Computed values

HSE06 gives Sr3Ge2O7 (I4/mmm) an E_f of -2.44 eV atom⁻¹. HISS predicts that TaCo4Al5 (P4/mmm) has a DOS near E_F (about ±0.2 eV) of 0.224 states/eV per atom. r2SCAN predicts that Nb5Ir7 (Pmm2) (at p = 4 GPa) has a lattice constant a of 2.813 Å, a unit cell dimension b of 13.65 Å, a c-axis lattice parameter of 4.811 Å, a volumetric mass density of 16.27 g/cc, a mean distance to the closest neighbouring atom of 2.738 Å and a min. Ir–1NN distance of 2.709 Å. rev-vdW-DF2 gives 3R-Lu2CCl2 (uniaxially strained by +1% along [1-100]) (remark: doubtful) a conduction-band effective mass of 0.45 m₀.